DFT results

Ge₂SbS₃ (P2₁/m) by r²SCAN+rVV10 -> volume 24 Å³ per atom
TiNb₅Co₆ (Immm) by r²SCAN -> volume 14 Å³ per atom
Fr₄HgAsP (P2₁/m) by r²SCAN -> volume 49 Å³ per atom
YGaI₄ (C2/m) by r²SCAN+rVV10 -> volume 40 Å³ per atom
AlGa5N5P (P1) by r²SCAN -> volume 13 Å³ per atom
Sc₂AsTe (P6₃/mmc) by GGA-PBEsol -> volume 22 Å³ per atom
PtNi6 (R-3) by EAM (force field) -> volume 11 Å³ per atom
MoW2Ni3P3 (Amm2) by HSE06 -> volume 12 Å³ per atom
Zr3Pt2PdZn3 (P-62m) by r²SCAN -> volume 17 Å³ per atom
Mg₂SeBr₂ (C2/m) by r²SCAN+D3(BJ) -> volume 24 Å³ per atom
Nb₂MoWSe₈ (Pm) by r²SCAN+D3(BJ) -> volume 21 Å³ per atom
La2Ni2Au (Cmmm) by r²SCAN+rVV10 -> volume 21 Å³ per atom
Pb6S5Te (C2/m) by r²SCAN -> volume 28 Å³ per atom
VMnS4 (P-1) by r²SCAN+rVV10 -> volume 18 Å³ per atom
ZrTiNb₂Si₈ (C222) by r²SCAN -> volume 15 Å³ per atom
CsMgBr3 (P63/mmc) by r²SCAN -> volume 33 Å³ per atom